Calculated properties

MACE-MPA-0 (machine-learned potential) predicts that Pb8S3Se5 [Pmm2] has an energy relative to the ordered Pm structure of -0.886 meV/atom.
DFT-PBEsol gives Si2COS [Cc] (-2.4% uniaxial strain along [010], other dimensions held) a calculated minimum direct band gap of 2.845 eV.
hybrid DFT (HSE06) gives K2OsCl3Br3 [Fmm2] a magnetic moment per atom of 0.22 μB per atom.
SevenNet-0 (machine-learned potential) gives Hf2Zr4CP5 [P3m1] a lowest zone-center optical phonon frequency (negative if imaginary) of 57.09 cm⁻¹.